Calculated properties

Q: What does mTASK give for Sr2Se3S3 in P1?
A: The electron effective mass is 0.69 m₀.

Task: estimate the WC result for tetragonal AgZn2AlS4 in I-42m, #121.
Answer: electron effective mass 0.18 m₀

Task: estimate the DFT-PBEsol result for GeSi5 in P3m1.
Answer: electron effective mass 0.26 m₀

Q: What does rMGGAC give for tetragonal Cs2TeCl2Br4 in I4/mmm, #139?
A: The electron effective mass is 0.54 m₀.

Task: estimate the DFT-PBEsol result for rhombohedral Pb5SSeTe3 in R3m, #160.
Answer: electron effective mass 0.35 m₀

Q: What does N12 give for tetragonal Na2BaSrSb2 in P-4m2, #115?
A: The electron effective mass is 0.18 m₀.

Task: estimate the DFT (r2SCAN) result for Sr2BaBN3 in P4/mmm.
Answer: electron effective mass 0.33 m₀

Q: What does DFT (r2SCAN) give for Sc2InGaN4 in R-3m?
A: The electron effective mass is 0.62 m₀.

Q: What does optB86b-vdW give for tetragonal Rb2CdZrO4 in I-4, #82?
A: The electron effective mass is 0.54 m₀.

Task: estimate the hybrid DFT (HSE06) result for tetragonal Cs4OBrI in I4mm, #107.
Answer: electron effective mass 0.39 m₀

Task: estimate the DFT-PBEsol result for monoclinic CaInAlCl2F4 in C2, #5 (remark: doubtful).
Answer: electron effective mass 1.50 m₀

Q: What does HSE06+D3(BJ) give for monoclinic Ti2Pt2S6TeSe in Cm, #8?
A: The electron effective mass is 0.49 m₀.

Task: estimate the DFT (r2SCAN) result for tetragonal K3In2Cl5 in I4/mmm, #139.
Answer: electron effective mass 0.40 m₀

Task: estimate the vdW-DF-cx result for tetragonal BaMgAsBr in P4/nmm, #129.
Answer: electron effective mass 0.32 m₀

Q: What does DFT-PBEsol give for Ca3SnSe4 in Pm-3m (remark: doubtful: the gap is so narrow that the bands may be inverted)?
A: The electron effective mass is 0.06 m₀.

Task: estimate the r2SCAN+D3(BJ) result for rhombohedral Mg2Zn3Se5 in R3m, #160.
Answer: electron effective mass 0.16 m₀